Simulation summary

compound & symmetry & system & theory & remark & result \\
\hline
LaTiAlGe$_2$ & I$\bar{4}$m2 & W substitutional on Ti, on 1 of 5 sublattice sites & r2SCAN+D3(BJ)-ATM & - & DOS within ~0.4 eV of E$_F$ 0.690 states/eV per atom \\
TaIr$_2$Ga & I4/mmm & (100)-oriented surface, 6.0 Å thick film & rMS-RPBEl & doubtful: the cell isn't fully relaxed & E$_{surf}$ 2.75 J/m² \\
Rb2RuCl5Br & I4mm & (100) surface, 14.1 Å film & PBEsol & - & E$_{surf}$ 0.11 J/m² \\
MgHg2Te3 & Imm2 & (010) surface, 20.6 Å film & PET-MAD-S 1.6+D3(BJ) (machine-learned potential) & - & E$_{surf}$ 0.29 J/m² \\